Calculated properties

[hybrid DFT (HSE06)] Al3B3Sb4As2 (space group P3m1): computed energy gap = 0.00 eV
[DFT (r2SCAN)] Ti4Al3 (space group P6/mmm), +2% uniaxial strain along [11-20]: density of states within about 0.2 eV of the Fermi energy = 0.546 states/eV per atom, total energy per atom referenced to zero strain = 4.953 meV per atom, longitudinal stress in uniaxial tension (+) or compression (−) = 4.770 GPa
[DFT (r2SCAN)] coesite (silicon dioxide), +2% (100) biaxial strain, out-of-plane dimension fixed: strong-absorption edge at α = 10 × 10⁴ cm⁻¹ = 8.231 eV, power reflection coefficient at 589 nm = 4.999 %, optical constant n at 589 nm = 1.576, imaginary refractive index (589 nm) = 0.000, optical constant n at 193 nm = 1.723, imaginary refractive index (193 nm) = 0.000; vs observed: unstrained SiO2 (coesite, C2/c): refractive index 1.596 (single value)
[rVV10] C22H2F10O2Se3 (space group P-1): lowest optical phonon frequency at Γ (imaginary shown as negative) = 21.62 cm⁻¹
[DFT (r2SCAN)] Sr4In4AsP3 (space group Pm): density of states within about 0.4 eV of the Fermi energy = 0.171 states/eV per atom
[hybrid DFT (HSE06)] Ti2Ir2Co2ZnAl (space group P-4m2) (remark: doubtful): total magnetic moment per atom = 0.12 μB per atom
[PET-OMat-S (machine-learned potential)] NiTe2 (space group P63/mmc) (remark: doubtful: it includes the strain energy of another functional's geometry): E − E(R-3m) = 90.02 meV per atom
[DD-RSH-CAM] 2H-tungsten telluride (space group P63/mmc), at p = 3 GPa: median optical transition energy = 3.955 eV
[DFT (r2SCAN)] Co1 Y1 (space group Cmcm), ε_[100] = -2%, uniaxial: longest Y bond length in the first coordination shell = 3.130 Å, average transverse strain = 0.818 %
[HSE12] Al1 Ru7 (space group I4/mmm): density of states within about 0.2 eV of the Fermi energy = 0.637 states/eV per atom
[PBEsol+D3(BJ)] C4H8N12O6 (space group P21/c): average electron effective mass = 3.41 mₑ
[hybrid DFT (HSE06)] Hg4 Mg2 Pb1 S7 (space group R3m): D_calc = 5.805 g/cm³, ⟨dNN⟩ = 2.538 Å, a = 4.160 Å, lattice constant c = 73.43 Å, average distance from the S site to its first coordination shell = 2.561 Å
[DFT (r2SCAN)] WIrO4 (space group Cmmm), +1% biaxial strain in the (100) plane, other dimensions held: density of states within about 0.2 eV of the Fermi energy = 0.243 states/eV per atom, total energy per atom referenced to zero strain = 4.314 meV per atom, avg. in-plane stress (+ = tension) = 6.547 GPa
[HISS] Co2PtPd (space group P4/nmm): density of states within about 0.2 eV of the Fermi energy = 0.285 states/eV per atom, spin polarization near EF = -29.51 %, largest local spin magnetic moment μ_spin = 2.435 Bohr magnetons
[r²SCAN0] SrCaCu4O6 (space group P21/m) (remark: doubtful): computed energy gap = 1.04 eV
[hybrid DFT (HSE06)] Na2ZnTiTe4 (space group I-4): D_calc = 3.956 g/cm³, ⟨dNN⟩ = 2.738 Å, a = 6.996 Å, lattice constant c = 11.48 Å, mean distance between the titanium site and the 4 closest atoms = 2.598 Å